Simulation summary

r2SCAN+rVV10 gives an inhibitor layer of butanethiol (bound by BuSH → C4H9* + S* + ½ H2) on bare W(110) (1.48 nm² cell, 0.7 molecules per nm²) (remark: the first product reacted further; this form may be reached only by further steps) a mean length of the C-W bonds to the surface of 2.42 Å, a mean Bader charge of a molecule's largest adsorbed fragment of -0.52 e and a change in the cell's dipole moment from the uninhibited surface (positive if its positive end points outward) of 0.50 e Å.